Simulation summary

Bi2Nb in I4/mcm, no. 140 by r2SCAN+rVV10 -> density of states at the Fermi energy including spin-orbit interaction 0.67 per eV per atom